## Ti3C2O (#12)
HSE06 results
calculated band gap: 0.0 eV

## Ni (nickel), substitutional Cr atom, substitution level 1/27
HSE06 results
remark: doubtful: it includes the strain energy of another functional's geometry
ΔE_sub: -1.4 eV

## Fr2KCdF6 (I4/m), neutral F vacancy (site 1 of 2), 30-atom cell, from the pure elements
PET-MAD-S 1.6 (machine-learned potential) results
remark: doubtful: a label or description may not fit the structure that was computed
defect formation enthalpy ΔHf: 0.0 eV

## AlIn2As3(010) (#44), 6.3 Å thick layer
r2SCAN results
average nearest-neighbor distance: 2.539 Å
z_max − z_min of the slab's atomic positions: 4.503 Å
shortest interatomic distance: 2.503 Å

## Cu2Sr2SSeF2 (#99), neutral antisite Cu on the Se sublattice, 32-atom host supercell
r2SCAN+D3(BJ) results
remark: doubtful
M_tot per cell: 1 Bohr magnetons

## ZrMnPt2 (I4/mmm)
PET-OMat-S (machine-learned potential) results
elastic tensor component C44: 89.29 GPa
VRH Poisson's ratio: 0.292
aggregate compressional wave velocity VP: 3.933 km s⁻¹
polycrystalline transverse sound velocity: 2.130 km s⁻¹
elastic Debye temperature θD: 279.0 K

## AlZn2Y3Mg3(10-10) (#189), 6.6 Å thick layer
r2SCAN results
workfunction: 3.2 eV

## CrMo4(110) (#87), 9.7 Å thick layer
PBEsol results
workfunction: 4.1 eV